Simulation summary

crystal, symmetry, case, method, remark, result
amorphous In-Ga-Zn oxide (In:Ga:Zn = 2:2:1), -, "O atom (bonded to 1 In and 2 Ga at 1.81 to 2.09 Å), defect-free, quenched sample 2", LAK on r²SCAN geometries, such values missed their lab check; a learned potential made the glass, ¹⁷O quadrupole coupling C_Q (eQV_zz/h) 4.73 MHz
Au2TiAl, "Fm-3m, no. 225", r2SCAN structure, r²SCAN, the lattice has imaginary phonons at 295 K in one or more functionals, ballistic conductance per unit area across the (001) plane 0.536 ×10¹⁵ S/m²; ballistic conductance per unit area across the (110) plane 0.554 ×10¹⁵ S/m²; ballistic conductance per unit area across the (111) plane 0.590 ×10¹⁵ S/m²
"silicon (110) surface, fully hydrogen-terminated with one H per top Si atom, after adsorbing 4.8 HF per nm²", -, "reaction HF(g) → HF(surface, split or whole), 1.25 nm² cell", rev-vdW-DF2//r²SCAN+rVV10, "r2SCAN+rVV10 missed its lab check on metals; a rebuilt layer, which a real surface needn't reach", "average ΔE of reaction over the coverage range from zero to the present coverage -1.07 eV; incremental reaction energy, averaged from 3.2 per nm² up to this coverage -1.28 eV"
"indium zinc oxide (amorphous, 1 In per 1 Zn)", -, "O atom (bonded to 2 In and 1 Zn; 2.87 Å from the defect) at an O vacancy (charge 0; the missing O was bonded to 4 In; nearest metals In at 1.7 Å, In at 2.2 Å, In at 2.3 Å, In at 2.6 Å and Zn at 3.1 Å)", HSE06 on r²SCAN geometries, such values missed their lab check; a learned potential made the glass; includes a lasting rearrangement of the glass, ¹⁷O quadrupole coupling C_Q (eQV_zz/h) 5.12 MHz
OH-terminated amorphous SiO2 (4.1 OH nm⁻²), -, "reaction O-H* + HfI4 → O-HfI3* + HI at a full inhibitor layer of butylphosphonic acid (bound by BuPO3H2 + OH* → PC4H10O3* + H2O; 3.4 per nm²), 1.45 nm² cell", rev-vdW-DF2//r²SCAN+rVV10, not checked against measurements; one patch of a glass that a learned potential made; the separated products may be too high; the slab has a lower form, energy of the separated products relative to the separated reactants 0.59 eV
Pt (platinum), "Fm-3m, no. 225", -, r²SCAN on rescaled PBEsol geometries, not checked against measurements, bulk ballistic G/A along [1-10] (T = 300 K) 2.03 ×10¹⁵ S/m²
Si dangling bond (backed by two Si and one O) near the interface of SiO2 on Si(001) under 1.5% biaxial tension, -, "0.7 Å into the Si from interface 2, total charge 0, reaction: Si• + H2 → Si-H + H", LC-ωPBE, "one path at one site in one model; the released atom ends up bonded, not free; the same calculation in HSE06 missed its lab check", ΔE‡ (forward) 0.81 eV
CHCHCHCCH adsorbed on Si-terminated MnP-type RhSi(011) (axes b < a < c), -, -, optB88-vdW//rev-vdW-DF2, the same calculation in rev-vdW-DF2 missed its lab check, reaction energy of formation from gaseous CH4 and gaseous H2 6.19 eV
bare RuAl(110) surface, -, "C atom (bonded to 2 H and 2 C; one of 2 alike) of intact adsorbed tricarbonyl(1,3-cyclohexadiene)ruthenium, coverage 1.00 per nm²", PBEsol ΔSCF on r²SCAN+rVV10 geometries, "not checked against measurements; a charge-transfer final state, so the main line may lie higher", "core-level C 1s binding-energy shift (relative to C bonded to 2 H and 2 C in gaseous Ru(chd)(CO)3, after adding the adsorbate-free surface's work function) -1.17 eV"
Ir(111) with a quarter monolayer of O adsorbed at fcc hollows in a (2×2) pattern, -, "surface O atom (bonded to Ir, and to Si of the adsorbate; 0.8 Å above the adsorbate-free surface's top heavy atom) beside reacted SiCl4 (split into Cl3Si (on Ir and O) and Cl (on Ir)), coverage 0.98 per nm²", RPBE ΔSCF on r²SCAN+rVV10 geometries, "its lab check passed, but had no case like this; other products may be lower", oxygen 1s electron binding energy below the Fermi level after calibration against a single experimental peak 529.91 eV
"hydroxylated anatase TiO2(001), with 4.7 terminal OH per nm²", -, "surface Ti atom (bonded to 6 O; 1.5 Å below the adsorbate-free surface's top heavy atom) beside reacted MoF6 (split into F5MoO (with O from the slab, on Ti) and F (on Ti)), coverage 0.78 per nm²", r²SCAN ΔSCF on r²SCAN+rVV10 geometries, "its lab check passed, but had no case like this; the real surface's full reconstruction is left out; its calibration, in a metal, may not carry over; other products may be lower; less sure for a transition metal in a compound", Ti 2p3/2 core-electron binding energy (CEBE) from the adsorbate-free substrate's vacuum level on a scale anchored to one measured line 463.57 eV
elementary step CH3CHCHCH2* + * → CH2CHCHCH2* + H* on Mo(110), -, -, harmonic transition-state theory on r²SCAN+rVV10//rev-vdW-DF2, the same calculation in rev-vdW-DF2 missed its lab check on barriers, "log₁₀ of the forward rate constant kf (s⁻¹) at 200 °C 10.7; log₁₀ of the forward rate constant kf (s⁻¹) at 300 °C 11.2; log₁₀ of the forward rate constant kf (s⁻¹) at 400 °C 11.5; log10 of the site-normalized backward rate constant in s⁻¹ at unit coverages, 300 °C 5.0"
"wurtzite AlN alloyed with Mg and Ti at 8.33% and 8.33% of the cation sites, respectively", -, "(0001) film at -3% biaxial strain, one quasi-random Al40Mg4Ti4N48 cell", GGA-PBEsol, the same calculation in r2SCAN+rVV10 missed its lab check, "ε∞,⊥ 4.94; optical dielectric constant along the c-axis 5.35"
amorphous InGaZnO4 quenched at 270 K/ps, -, "O atom (bonded to 2 In, 1 Ga and 1 Zn; 3.42 Å from the defect) at an O vacancy (charge +2; the missing O was bonded to 3 In; nearest metals In at 2.3 Å, In at 2.5 Å, In at 2.7 Å, In at 3.2 Å and Ga at 3.5 Å)", r²SCAN, "not checked against measurements; a learned potential made the glass; without the cell's charged background, about 0.2 eV higher per unit of positive charge; with the core hole its sign may differ", initial-state oxygen 1s core-electron binding energy minus its mean value in the film without defects 0.73 eV; defect-induced initial-state shift in the O 1s binding energy of the same atom -0.12 eV
Pd-for-Ti substitution in amorphous Ti42C17N41, -, mean over sites, RPBE on r²SCAN geometries, not checked against measurements; a learned potential made the glass; some hops end in hardly any well; some hops differ from the host atom's; sites were chosen for an easy hop of the host's atom, vacancy-hop activation energy relative to Ti self-diffusion (migration barrier difference minus binding energy) -0.90 eV
hexagonal cupric selenide, -, r2SCAN structure, GGA-PBEsol, -, ballistic conductance per unit area across the (0001) plane 0.145 ×10¹⁵ S/m²; ballistic conductance per unit area across the (10-10) plane 0.371 ×10¹⁵ S/m²; ballistic conductance per unit area across the (11-20) plane 0.377 ×10¹⁵ S/m²; ballistic conductance per unit area across the (10-11) plane 0.364 ×10¹⁵ S/m²
"La,Nb-codoped polar orthorhombic HfO2 (Pca2₁) with 3.12% La and 3.12% Nb on the cation sites", -, "stress-free, one quasi-random Hf30LaNbO64 cell", GGA-PBEsol, not checked against measurements, unit-cell dimension a 5.242 Å; unit-cell edge b 5.036 Å; unit-cell dimension along the c axis 5.060 Å
the reaction Si3H8* → SiH3SiH2SiH2* + H* on Si-terminated TiSi(210) (axes b < c < a), -, -, rev-vdW-DF2, not checked against measurements; an adsorbate has partly split, "reaction energy relative to isolated adsorbed species, without coadsorbate interactions -0.33 eV"
gas-phase dissociative ionization e⁻ + In(OMe)2 → In(OMe) + OCH3⁺ (rearranged) + 2 e⁻, -, -, B2GP-PLYP-D3(BJ)//ωB97X-D3(BJ), not checked against measurements, "Eth (thermochemical, 0 K) 8.26 eV"
reaction IrO(OH)2(g) + e⁻ → Ir(OH)2⁺(g) + O⁻(g) + e⁻, -, -, PBE0-D3(BJ)//ωB97X-D3(BJ), "not checked against measurements; includes a large, rough spin-orbit shift", "Eth (thermochemical, 0 K) 12.06 eV"
bare TiN(100) surface, -, "surface Ti atom (bonded to 5 N, and to O of the adsorbate; 0.2 Å above the adsorbate-free surface's top heavy atom) beside intact adsorbed MeCHO, coverage 0.86 per nm²", r²SCAN ΔSCF on r²SCAN+rVV10 geometries, "its lab check passed, but had no case like this", Ti 2p3/2 chemical shift referenced to the substrate's own Ti 2p3/2 line 0.77 eV; initial-state term of ΔEB(Ti 2p3/2) relative to the substrate line 0.59 eV; relaxation contribution to the Ti 2p3/2 chemical shift with respect to the substrate peak 0.18 eV
beta-trisilicon tetranitride, -, "P_N-v_N pair, in the lowest form on its migration path", GGA-PBEsol, a rival form or path lies close; not checked against measurements, "minimum principal component of the elastic dipole tensor, charge state +1, Fermi level at the valence band maximum (positive for expansion) -2.5 eV; intermediate principal value of the elastic dipole tensor (positive = expansive) for charge state +1, Fermi level at the VBM 14.0 eV; largest elastic dipole eigenvalue at charge +1, Fermi energy at the valence-band maximum (positive if the lattice expands) 23.9 eV"
Σ = 19 (116) symmetrical tilt boundary about the [1-10] axis in b.c.c. Fe, -, -, r²SCAN, not checked against measurements; r2SCAN probably overstates its magnetism, separation work 3.66 J/m²
electron-impact cracking of MoCl(CO)4 gas to MoCl(CO)3⁺ + CO + 2e⁻, -, -, PBE0-D3(BJ)//ωB97X-D3(BJ), not checked against measurements, "Eth (thermochemical, 0 K) 9.56 eV"